First-principles data

Formula  Space group  System  Method  Ground-state Bader charge of Ga [e]  Change in Ga Bader charge relative to the perfect crystal [e]
wurtzite GaN  P63mc  As on N's site next to interstitial Ga, charge +1, atom: Ga with 2 N at 1.96 to 1.97 Å, 3 Ga at 2.15 to 2.67 Å and 1 As at 2.43 Å, part of the defect  r2SCAN  1.01  -0.60